Computed values

C14H15NO6 (No. 2)
functional: r²SCAN+rVV10 shifted to the HSE06 gap
refractive index in the long-wavelength limit: 1.73
high-frequency dielectric constant: 3.00
n(589 nm): 1.79
long-wavelength birefringence: 0.313
birefringence at 589 nm: 0.380
V-number: 16

Sc4Mg3Bi (C2/m)
functional: r2SCAN meta-GGA
volume per atom: 23.4 Å^3/atom

Ac2PuH8 (No. 71)
functional: r2SCAN meta-GGA
energy above the convex hull: 37 meV per atom
E_coh per atom: 3.26 eV atom⁻¹
mass density: 8.43 g/cm^3
E_form (SOC): -0.615 eV atom⁻¹

Bi5Nb2O12 (No. 12)
functional: HSE06 hybrid DFT
maximum absolute local magnetic moment on Nb (atomic-sphere integration): 0.20 μB

Li5PS4F2 (Amm2)
functional: r2SCAN meta-GGA
volume per atom: 14.9 Å^3/atom

CuAu3 (I4/mmm)
functional: r2SCAN meta-GGA
mean Bader effective charge QB of Cu: 0.43 e
mean Bader effective charge QB of Au: -0.14 e

Y8Si3AsTe3 (No. 166)
functional: r²SCAN+rVV10
incompressibility: 63 GPa

Eu5(PO4)3Cl (No. 176)
functional: r2SCAN meta-GGA
ab-plane effective electron mass: 0.56 m₀
electron effective mass along c: 0.46 m₀

KEuPS4 (Pnma)
functional: r²SCAN+rVV10
hole mass along the b-axis: 19 m₀

ScRh2Zn (No. 123)
functional: r2SCAN meta-GGA
mean Bader effective charge QB of Sc: 1.57 e
mean Bader effective charge QB of Rh: -0.92 e
mean Bader effective charge QB of Zn: 0.27 e

MgFeP (No. 62)
functional: r2SCAN meta-GGA
incompressibility: 92 GPa

BaCa2Ir (No. 63)
functional: r²SCAN+rVV10
mean Ba Bader volume: 36.2 Å³
mean Ca Bader volume: 23.5 Å³
mean Ir Bader volume: 47.6 Å³

ZnCo3(P2O7)2 (No. 14)
functional: r²SCAN+U
O 2p PDOS per atom integrated over occupied states: 5.1
band center ε_2p − E_VBM of occupied O states: -3.84 eV

Mg5Ga4Ge (No. 123)
functional: r2SCAN meta-GGA
plasma frequency: 8.98 eV
root-mean-square Fermi velocity: 13.1 ×10⁵ m/s
interconnect figure of merit ρλ: 8.44 ×10⁻¹⁶ Ω m²
ħω_p,min: 7.47 eV
largest principal value of ωp: 9.65 eV
resistivity × MFP along the best axis: 7.59 ×10⁻¹⁶ Ω m²

KNaNbOF5 (No. 129)
functional: r2SCAN meta-GGA
mean K Bader volume: 18.3 Å³
mean Na Bader volume: 8.2 Å³
mean Nb Bader volume: 9.2 Å³
mean O Bader volume: 21.1 Å³
mean F Bader volume: 15.7 Å³

HfCr6Ga6 (No. 44)
functional: r2SCAN meta-GGA
volume per atom: 15.5 Å^3/atom